Computed values

TASK run on CoTe (P4/nmm) finished: average DOS within approximately ±0.2 eV of the Fermi level = 0.913 states/eV per atom, Fermi velocity averaged over the Fermi surface = 3.159 10⁵ m/s
HSEsol+SOC run on WRu2Si (P4/mmm), (110) surface, 8.1 Å film finished: work function φ = 4.84 eV
r2SCAN run on Hf₂Zr₄CO₂ (C2/m) finished: cell volume per atom = 16.0 A^3/atom
r2SCAN+SOC run on HfGaS (P4/nmm), neutral hafnium vacancy (V_Hf), 24-atom host supercell, chemical potentials taken from the elemental phases (remark: doubtful: it includes the strain energy of another functional's geometry) finished: E_f = 3.89 eV
r2SCAN run on (100) Ti₂Co₃Al surface (Cmmm), film thickness 4.1 Å (remark: doubtful) finished: work function φ = 4.47 eV
PBEsol run on EuZnSbF, (100) film, around 8 Å in thickness finished: cell parameter a = 4.233 angstrom, lattice parameter b = 9.077 angstrom, mean nearest-neighbour distance = 2.504 angstrom, out-of-plane distance between the outermost atoms = 6.873 angstrom
r2SCAN+SOC run on InGa₆As₃Sb₄ (Imm2), neutral gallium vacancy (V_Ga) (site 4 of 6), 28-atom host supercell, chemical potentials taken from the elemental phases (remark: doubtful: it includes the strain energy of another functional's geometry) finished: E_f = 3.45 eV
HSE06 run on Zr6C3N2 (C2/m), neutral C vacancy (site 1 of 2), 33-atom cell, from the pure elements (remark: doubtful: it includes the strain energy of another functional's geometry) finished: E_f = 2.89 eV